crystal, symmetry, system, functional, result
Ca2LaSnN, P4/mmm, 119Sn Mössbauer spectrum, DFT-r2SCAN, Sn isomer shift δ (vs. CaSnO3 or SnO2) 1.74 mm/s; ΔEQ(Sn) -0.10 mm/s; principal component of the electric field gradient at the tin site 1.16 ×10²¹ V/m²; (Vxx − Vyy)/Vzz at the Sn site 0.00
CsInSnBr6, P312, Sn-119 Mossbauer data, r2SCAN+rVV10, Sn isomer shift δ (vs. CaSnO3 or SnO2) 4.28 mm/s; ΔEQ(Sn) -0.11 mm/s; principal component of the electric field gradient at the tin site 1.33 ×10²¹ V/m²; (Vxx − Vyy)/Vzz at the Sn site 0.00
Ag2SnF7, C2/c, Sn-119 Mossbauer data, DFT-r2SCAN, Sn isomer shift δ (vs. CaSnO3 or SnO2) -0.26 mm/s; ΔEQ(Sn) 0.64 mm/s; principal component of the electric field gradient at the tin site -7.48 ×10²¹ V/m²; (Vxx − Vyy)/Vzz at the Sn site 0.40
ZnGa2Sn2, P4/mbm, Sn-119 Mossbauer data, DFT-r2SCAN, Sn isomer shift δ (vs. CaSnO3 or SnO2) 2.59 mm/s; ΔEQ(Sn) 0.50 mm/s; principal component of the electric field gradient at the tin site -6.09 ×10²¹ V/m²; (Vxx − Vyy)/Vzz at the Sn site 0.01
Mg2Ir3Sn, P-3m1, Sn-119 Mossbauer data, DFT-r2SCAN, Sn isomer shift δ (vs. CaSnO3 or SnO2) 1.01 mm/s; ΔEQ(Sn) 0.05 mm/s; principal component of the electric field gradient at the tin site -0.57 ×10²¹ V/m²; (Vxx − Vyy)/Vzz at the Sn site 0.00
K2BaSnTe4, I-42m, Sn-119 Mossbauer data, r2SCAN+rVV10, Sn isomer shift δ (vs. CaSnO3 or SnO2) 1.79 mm/s; ΔEQ(Sn) -0.03 mm/s; principal component of the electric field gradient at the tin site 0.41 ×10²¹ V/m²; (Vxx − Vyy)/Vzz at the Sn site 0.00
RhIrCuSn, F-43m, Sn-119 Mossbauer data, DFT-r2SCAN, Sn isomer shift δ (vs. CaSnO3 or SnO2) 1.16 mm/s; ΔEQ(Sn) 0.00 mm/s
Hf2Co2Sn, Cmmm, Sn-119 Mossbauer data, DFT-r2SCAN, Sn isomer shift δ (vs. CaSnO3 or SnO2) 1.75 mm/s; ΔEQ(Sn) 1.97 mm/s; principal component of the electric field gradient at the tin site -22.2 ×10²¹ V/m²; (Vxx − Vyy)/Vzz at the Sn site 0.66
Cu2SnSeS2, Cmc2_1, Sn-119 Mossbauer data, DFT-r2SCAN, Sn isomer shift δ (vs. CaSnO3 or SnO2) 1.85 mm/s; ΔEQ(Sn) 0.88 mm/s; principal component of the electric field gradient at the tin site -9.84 ×10²¹ V/m²; (Vxx − Vyy)/Vzz at the Sn site 0.71
Mn2Cu4InSn, R-3m, Sn-119 Mossbauer data, DFT-r2SCAN, Sn isomer shift δ (vs. CaSnO3 or SnO2) 1.44 mm/s; ΔEQ(Sn) -0.02 mm/s; principal component of the electric field gradient at the tin site 0.20 ×10²¹ V/m²; (Vxx − Vyy)/Vzz at the Sn site 0.00
MgIr4Zn2Sn, P4/mmm, Sn-119 Mossbauer data, DFT-r2SCAN, Sn isomer shift δ (vs. CaSnO3 or SnO2) 1.04 mm/s; ΔEQ(Sn) -0.13 mm/s; principal component of the electric field gradient at the tin site 1.54 ×10²¹ V/m²; (Vxx − Vyy)/Vzz at the Sn site 0.00
Nb4SnC2Sb, P-6m2, 119Sn Mössbauer spectrum, DFT-r2SCAN, Sn isomer shift δ (vs. CaSnO3 or SnO2) 1.98 mm/s; ΔEQ(Sn) 2.17 mm/s; principal component of the electric field gradient at the tin site -26.1 ×10²¹ V/m²; (Vxx − Vyy)/Vzz at the Sn site 0.00
BaCu2SnS4, C2, 119Sn Mössbauer spectrum, DFT-r2SCAN, Sn isomer shift δ (vs. CaSnO3 or SnO2) 1.50 mm/s; ΔEQ(Sn) -0.34 mm/s; principal component of the electric field gradient at the tin site 4.10 ×10²¹ V/m²; (Vxx − Vyy)/Vzz at the Sn site 0.18
K2Sn(BO3)2, R-3m, 119Sn Mössbauer spectrum, DFT-r2SCAN, Sn isomer shift δ (vs. CaSnO3 or SnO2) -0.23 mm/s; ΔEQ(Sn) -0.21 mm/s; principal component of the electric field gradient at the tin site 2.53 ×10²¹ V/m²; (Vxx − Vyy)/Vzz at the Sn site 0.00
Fe5Sn, P-3m1, 119Sn Mössbauer spectrum, DFT-r2SCAN, Sn isomer shift δ (vs. CaSnO3 or SnO2) 1.38 mm/s; ΔEQ(Sn) 0.15 mm/s; principal component of the electric field gradient at the tin site -1.84 ×10²¹ V/m²; (Vxx − Vyy)/Vzz at the Sn site 0.00
Au8In2Sn, Immm, Sn-119 Mossbauer data, DFT-r2SCAN, Sn isomer shift δ (vs. CaSnO3 or SnO2) 2.10 mm/s; ΔEQ(Sn) -0.46 mm/s; principal component of the electric field gradient at the tin site 5.51 ×10²¹ V/m²; (Vxx − Vyy)/Vzz at the Sn site 0.29
Sr2Sn, Fm-3m, Sn-119 Mossbauer data, DFT-r2SCAN, Sn isomer shift δ (vs. CaSnO3 or SnO2) 1.78 mm/s; ΔEQ(Sn) 0.00 mm/s
NiMn2SnO6, P1, Sn-119 Mossbauer data, DFT-r2SCAN, Sn isomer shift δ (vs. CaSnO3 or SnO2) 0.31 mm/s; ΔEQ(Sn) -0.40 mm/s; principal component of the electric field gradient at the tin site 4.36 ×10²¹ V/m²; (Vxx − Vyy)/Vzz at the Sn site 0.83
Ag3Sn, Imm2, Sn-119 Mossbauer data, DFT-r2SCAN, Sn isomer shift δ (vs. CaSnO3 or SnO2) 2.20 mm/s; ΔEQ(Sn) -0.58 mm/s; principal component of the electric field gradient at the tin site 6.11 ×10²¹ V/m²; (Vxx − Vyy)/Vzz at the Sn site 0.94
NaSn2F5, P4_2/nbc, Sn-119 Mossbauer data, DFT-r2SCAN, Sn isomer shift δ (vs. CaSnO3 or SnO2) 3.35 mm/s; ΔEQ(Sn) 2.10 mm/s; principal component of the electric field gradient at the tin site -24.9 ×10²¹ V/m²; (Vxx − Vyy)/Vzz at the Sn site 0.31
TlMn2SnO6, P1, Sn-119 Mossbauer data, DFT-r2SCAN, Sn isomer shift δ (vs. CaSnO3 or SnO2) 0.30 mm/s; ΔEQ(Sn) -0.53 mm/s; principal component of the electric field gradient at the tin site 6.27 ×10²¹ V/m²; (Vxx − Vyy)/Vzz at the Sn site 0.30
CuAu4Zn2Sn, R-3m, 119Sn Mössbauer spectrum, DFT-r2SCAN, Sn isomer shift δ (vs. CaSnO3 or SnO2) 2.43 mm/s; ΔEQ(Sn) -0.75 mm/s; principal component of the electric field gradient at the tin site 9.08 ×10²¹ V/m²; (Vxx − Vyy)/Vzz at the Sn site 0.00
La4SnS3, I4/mmm, Sn-119 Mossbauer data, r2SCAN+rVV10, Sn isomer shift δ (vs. CaSnO3 or SnO2) 2.08 mm/s; ΔEQ(Sn) 0.25 mm/s; principal component of the electric field gradient at the tin site -3.05 ×10²¹ V/m²; (Vxx − Vyy)/Vzz at the Sn site 0.00
SnF4, I4/mmm, Sn-119 Mossbauer data, r2SCAN+rVV10, Sn isomer shift δ (vs. CaSnO3 or SnO2) -0.21 mm/s; ΔEQ(Sn) 2.09 mm/s; principal component of the electric field gradient at the tin site -25.3 ×10²¹ V/m²; (Vxx − Vyy)/Vzz at the Sn site 0.00